DFT results

Within rev-vdW-DF2, MeCHO adsorbed on bare RuO2(110) (molecular adsorption, coverage 0.85 nm⁻²) is found to have a shortest interfacial O-Ru bond, adsorbate O to substrate Ru of 1.96 Å.

Within rev-vdW-DF2, adsorbed HCOO on Ru(10-11) is found to have a nearest-neighbour O_ads–Ru_surf distance of 2.08 Å, an adsorbate O–C bond length of 1.27 Å and an adsorbate C–H bond length of 1.10 Å.

phenol adsorbed on bare RuAl(110) (molecular adsorption, coverage 1.00 nm⁻²) was studied in r²SCAN+rVV10, where its shortest interfacial O-Ru bond, adsorbate O to substrate Ru equals 2.45 Å, its shortest interfacial C-Al bond, adsorbate C to substrate Al equals 2.33 Å, its shortest interfacial C-Ru bond, adsorbate C to substrate Ru equals 2.18 Å, its largest adsorption-induced change in C-C bond length equals 0.082 Å, its largest Δd(C-H) on adsorption equals 0.013 Å and its largest Δd(O-H) on adsorption equals 0.011 Å.

H2O adsorbed at the Ru/Si-terminated (110) face of CsCl-type RuSi was studied in rev-vdW-DF2, where its nearest-neighbour O_ads–Ru_surf distance equals 2.35 Å and its adsorbate O–H bond length equals 0.98 Å.